crystal; space group; case; functional; volume [Å³/atom]
rhombohedral InN2Sc; R3m; (0001) biaxial strain, ε = +0.8%; MACE-MPA-0+D3(BJ) (machine-learned potential); 15.2